{"compound": "Zn3HgSe4", "space_group": "Amm2", "method": "r2SCAN+D3(BJ)", "remark": "doubtful: it includes the strain energy of another functional's geometry", "energy of mixing ΔE_mix (reference states: HgSe and ZnSe, both in space group P42/mnm) [meV per atom]": 21.40}